First-principles data

## AuCoSi₂As₂ in #160
GGA-PBEsol results
mass density: 7.732 g cm⁻³
average nearest-neighbour interatomic distance: 2.423 Å
cell parameter a: 3.982 Å
c-axis lattice parameter: 21.68 Å